DFT results

formula & case & method & remark & result \\
\hline
bare Cu(111) & reaction Hf(OiPr)4 → C12H27HfO4* + H* (by C-H scission; Hf(OiPr)4 = tetraisopropoxohafnium) at a full inhibitor layer of butanethiol (bound by BuSH → C4H9S* + ½ H2; 6.1 per nm²), less one molecule per cell,, 1.48 nm² cell & r2SCAN+rVV10 & not checked against measurements; an unconfirmed saddle & transition-state energy relative to the separated reactants 1.17 eV; activation barrier from the adsorbed state 2.08 eV; ΔETS = ETS(with inhibitor) − ETS(without inhibitor), best site on each surface 2.19 eV \\
clean Si(001)-2×1 with one Ga atom at the nearest top-layer site of the same type, not bonded to the site & reaction PH3(g) → PH2* + H* (dissociative adsorption) at the two atoms of one dimer (bare Si and bare Si), 2.36 nm² cell & rev-vdW-DF2//r2SCAN+rVV10 & r2SCAN+rVV10 missed its lab check on barriers & transition-state energy relative to the separated reactants -0.37 eV; Ea,rev 1.76 eV \\
borophosphosilicate glass with three B and two P to 14 Si (modelled as Si28B6P4O75) & reaction B-O + HCl → B-Cl + H-O of one molecule with one B-O bond, at one 1.36 Å bond picked as typical, with the attacked B bonded to 3 O, and the leaving O to 1 B and 1 Si at an angle of 137° to the bond & rev-vdW-DF2 on r2SCAN+rVV10 geometries & barely checked against measurements; the glass is a bond-switching model; probably about 0.2 eV too low, to judge by coupled cluster on molecules; the attacked bond doesn't fully break & saddle-point energy (isolated molecule + pristine glass taken as zero) 1.36 eV; barrier height from the molecule's lowest-energy configuration adjacent to the bond 1.34 eV \\
methyl-terminated amorphous SiO2 with residual OH (2.8 Si-CH3 and 1.4 OH per nm²), a model of SiOCH & reaction O-[C3H9Si]* + SiH2(NEt2)2 → O-SiH2(NEt2)* + [C3H9Si]NEt2 (SiH2(NEt2)2 = bis(diethylamino)silane) at a full inhibitor layer of (dimethylamino)trimethylsilane (bound by SiMe3(NMe2) + H* → SiC3H9* + C2H7N; 0.7 per nm²), 1.45 nm² cell & HSE06-D3(BJ)//r2SCAN+rVV10 & not checked against measurements; an unconfirmed saddle; one patch of a glass that a learned potential made; the slab may have a lower form & transition-state energy relative to the separated reactants 1.10 eV; activation barrier from the adsorbed state 1.98 eV \\
clean W(110) surface & reaction [C5H4N]* + Hf(NEtMe)4 → NEtMe* + [C5H4N]Hf(NEtMe)3* (Hf(NEtMe)4 = tetrakis(ethylmethylamido)hafnium) at a full inhibitor layer of pyridine (bound by pyridine → C5H4N* + ½ H2; 4.7 per nm²), 1.48 nm² cell & r2SCAN+rVV10 & not checked against measurements; a structure isn't fully relaxed; from a constrained structure, not a true saddle & transition-state energy relative to the separated reactants 5.38 eV; activation barrier from the adsorbed state 6.13 eV \\
amorphous Si3N4 & reaction Si-N + H2S → Si-SH + H-N of one molecule with one Si-N bond, mean over 3 typical bonds & r2SCAN on r2SCAN+rVV10 geometries & barely checked against measurements; a learned potential made the glass; probably about 0.2 eV too low, to judge by coupled cluster on molecules; many such bonds gave no path; at some sites the attacked bond doesn't fully break; at some sites the search may have missed a lower form; at some sites a higher saddle may lie on the way & saddle-point energy (isolated molecule + pristine glass taken as zero) 5.16 eV \\
a-HfO2 with a surface OH coverage of 6.7 per nm² & reaction O-[C6H11]* + HfCp(NMe2)3 → O-Hf(C5H5)(NMe2)2* + [C6H11]NMe2 (HfCp(NMe2)3 = (cyclopentadienyl)tris(dimethylamido)hafnium) at a full inhibitor layer of 3-hexyne (bound by hexyne + H* → C6H11*; 2.5 per nm²), less one molecule per cell,, 1.19 nm² cell & r2SCAN+rVV10 & not checked against measurements; an unconfirmed saddle; one patch of a glass that a learned potential made & transition-state energy relative to the separated reactants 0.46 eV; activation barrier from the adsorbed state 1.54 eV \\
organosilicate glass (SiCOH) with two methyl groups to three Si (modelled as Si27C18O45H54) & reaction Si-O + HF → Si-F + H-O of one molecule with one Si-O bond, at one 1.64 Å bond picked for a low product, with the attacked Si bonded to 3 O and 1 C, and the leaving O to 2 Si at an angle of 134° to the bond & rev-vdW-DF2 on r2SCAN+rVV10 geometries & barely checked against measurements; the glass is a bond-switching model; probably about 0.2 eV too low, to judge by coupled cluster on molecules & saddle-point energy (isolated molecule + pristine glass taken as zero) 0.75 eV; barrier height from the molecule's lowest-energy configuration adjacent to the bond 1.08 eV \\
a-Al2O3 with a surface OH coverage of 7.2 per nm² & reaction O-H* + Si2H6 → O-SiH2(SiH3)* + H2, 1.11 nm² cell & HSE06-D3(BJ)//r2SCAN+rVV10 & r2SCAN+rVV10 missed its lab check on barriers; one patch of a glass that a learned potential made; the slab has a lower form & transition-state energy relative to the separated reactants 0.37 eV \\
clean Ru(0001) surface & reaction HfCp(OMe)3 → Hf(C5H5)(OMe)2* + OMe* (HfCp(OMe)3 = (cyclopentadienyl)trimethoxohafnium) at a full inhibitor layer of butanethiol (bound by BuSH → C4H9S* + ½ H2; 5.7 per nm²), 1.57 nm² cell & rev-vdW-DF2//r2SCAN+rVV10 & not checked against measurements; a structure isn't fully relaxed; from a constrained structure, not a true saddle & transition-state energy relative to the separated reactants 6.47 eV; activation barrier from the adsorbed state 6.92 eV; ΔETS = ETS(with inhibitor) − ETS(without inhibitor), best site on each surface 8.32 eV \\
hydroxylated m-ZrO2(-111), bridging OH coverage 4.5 nm⁻² & reaction O-H* + Si(nPr)(OMe)3 → O-Si(nPr)(OMe)2* + MeOH (Si(nPr)(OMe)3 = trimethoxy(propyl)silane), 1.33 nm² cell & r2SCAN+rVV10 & this method missed its lab check on barriers & transition-state energy relative to the separated reactants -1.72 eV \\
bare TiN(100) & reaction RuCp2 → C10H9Ru* + H* (by C-H scission, on the surface's metal atoms; RuCp2 = bis(cyclopentadienyl)ruthenium) at a full inhibitor layer of trimethoxy(propyl)silane (bound by Si(nPr)(OMe)3 → SiC5H13O2* + CH3O*; 1.7 per nm²), less one molecule per cell,, 1.78 nm² cell & r2SCAN+rVV10 & not checked against measurements; from a constrained structure, not a true saddle & transition-state energy relative to the separated reactants -0.20 eV; activation barrier from the adsorbed state 0.74 eV; ΔETS = ETS(with inhibitor) − ETS(without inhibitor), best site on each surface -0.94 eV \\
clean Mo(110) surface & reaction [C6H6N]* + Mo(NtBu)2(NMe2)2 → NMe2* + [C6H6N]Mo(NtBu)2(NMe2)* (Mo(NtBu)2(NMe2)2 = bis(tert-butylimido)bis(dimethylamido)molybdenum) at a full inhibitor layer of aniline (bound by aniline → C6H6N* + ½ H2; 2.6 per nm²), less one molecule per cell,, 1.54 nm² cell & optB88-vdW//r2SCAN+rVV10 & not checked against measurements; an unconfirmed saddle & transition-state energy relative to the separated reactants -0.97 eV; activation barrier from the adsorbed state 0.25 eV \\
a-Ta2O5 with a surface OH coverage of 4.7 per nm² & reaction O-H* + HfCl4 → O-HfCl3* + HCl at a full inhibitor layer of acetylacetone (enol) (bound by Hacac + OH* → C5H7O2* + H2O; 3.1 per nm²), 1.27 nm² cell & ωB97M-V//r2SCAN+rVV10 & not checked against measurements; one patch of a glass that a learned potential made; the slab has a lower form & transition-state energy relative to the separated reactants -1.14 eV; activation barrier from the adsorbed state 0.87 eV; ΔETS = ETS(with inhibitor) − ETS(without inhibitor), best site on each surface 0.23 eV; final-state energy with products adsorbed, relative to reactants at infinite separation -1.94 eV; reaction energy including product desorption, relative to the separated reactants -1.59 eV \\
organosilicate glass (SiCOH) with CH2 as a quarter of its bridges (modelled as Si32C16O48H32) & reaction Si-O + H2 → Si-H + H-O of one molecule with one Si-O bond, at one 1.63 Å bond picked for a low transition state, with the attacked Si bonded to 3 O and 1 C, and the leaving O to 2 Si at an angle of 127° to the bond & r2SCAN+rVV10 & barely checked against measurements; the glass is a bond-switching model; probably about 0.2 eV too low, to judge by coupled cluster on molecules; the highest of 2 saddles & saddle-point energy (isolated molecule + pristine glass taken as zero) 2.35 eV; barrier height from the molecule's lowest-energy configuration adjacent to the bond 2.42 eV \\
vitreous SrTiO3 & reaction Ti-O + H2O → Ti-OH + H-O of one molecule with one Ti-O bond, at one 1.78 Å bond picked as typical, with the attacked Ti bonded to 4 O, and the leaving O to 1 Ti and 3 Sr at angles of 99°, 108° and 133° to the bond & r2SCAN on r2SCAN+rVV10 geometries & barely checked against measurements; a learned potential made the glass; other bonds change too; probably about 0.2 eV too low, to judge by coupled cluster on molecules; the search is unsure in glasses with a metal; the attacked bond doesn't fully break & saddle-point energy (isolated molecule + pristine glass taken as zero) 0.73 eV \\
clean Pt(111) surface & reaction Hf(MeCp)2Me2 → C14H19Hf* + H* (by C-H scission; Hf(MeCp)2Me2 = dimethylbis(methylcyclopentadienyl)hafnium), 1.07 nm² cell & r2SCAN+rVV10 & this method missed its lab check on barriers; a lower path may exist; its electronic state is in doubt & transition-state energy relative to the separated reactants -1.99 eV \\
hydrogenated amorphous silicon nitride (SiN:H) with 20% H (modelled as Si44N62H26) & reaction Si-N + H2 → Si-H + H-N of one molecule with one Si-N bond, at one 1.78 Å bond picked for a low product, with the attacked Si bonded to 4 N, and the leaving N to 3 Si at angles of 124° and 124° to the bond & rev-vdW-DF2 on r2SCAN+rVV10 geometries & barely checked against measurements; the glass is a bond-switching model; other bonds change too; probably about 0.2 eV too low, to judge by coupled cluster on molecules & saddle-point energy (isolated molecule + pristine glass taken as zero) 1.35 eV; barrier height from the molecule's lowest-energy configuration adjacent to the bond 1.26 eV \\
H-containing amorphous SiOCN (11 at.% H, simulated as Si40O40N18C10H14) & reaction Si-C + H2 → Si-H + H-C of one molecule with one Si-C bond, at one 1.99 Å bond picked for a low transition state, with the attacked Si bonded to 2 O, 1 N and 1 C, and the leaving C to 4 Si at angles of 101°, 109° and 119° to the bond & r2SCAN+rVV10 & barely checked against measurements; the glass is a bond-switching model; other bonds change too; probably about 0.2 eV too low, to judge by coupled cluster on molecules & saddle-point energy (isolated molecule + pristine glass taken as zero) 1.92 eV; barrier height from the molecule's lowest-energy configuration adjacent to the bond 2.06 eV \\
amorphous SiCN:H dielectric whose H atomic fraction is 39% (represented by Si36N22C28H54) & reaction Si-H + CH3OH → Si-OCH3 + H2 of one molecule with one Si-H bond, at one 1.5 Å bond picked as typical, with the attacked Si bonded to 1 H, 1 N and 2 C, and the leaving H to 1 Si & r2SCAN on r2SCAN+rVV10 geometries & barely checked against measurements; the glass is a bond-switching model; probably about 0.2 eV too low, to judge by coupled cluster on molecules & saddle-point energy (isolated molecule + pristine glass taken as zero) 1.75 eV; barrier height from the molecule's lowest-energy configuration adjacent to the bond 2.04 eV \\